Crystal	System	Method	Remark	Macroscopic migration barrier, highest saddle on the easiest long-range path minus deepest-site energy, q = +1 [eV]
interstitial H in amorphous InGaZnO4 of low density (5.53 g/cm³)	mean over samples	DFT (r2SCAN)	a learned potential made the glass; the activation energy is too high, to judge by measurements	1.36